Computed values

## Mg8Ga (space group I4/mmm), (001) surface, 8.8 Å film
HSE06 results
calculated band gap: 0.00 eV

## SnWS4 (space group Pmmn), sheet, thickness of 4 layers
HSE06 results
calculated band gap: 0.00 eV

## ZnPd6La2 (space group P-3m1)
HSE06 results
calculated band gap: 0.00 eV

## MgBaF4, (010) film, ~7 Å thick, outermost F replaced by H
HSE06 results
calculated band gap: 4.48 eV

## In3K2 (space group I4/mmm)
HSE06 results
calculated band gap: 0.53 eV

## Ti2ZrSiO8 (space group Cmmm)
HISS results
calculated band gap: 4.29 eV

## Ni5Ir (010) (space group Cm), 5.1-Å-thick slab
HSE06 results
calculated band gap: 0.00 eV

## ZnSnSeTe (space group P63mc)
sX-LDA results
calculated band gap: 0.72 eV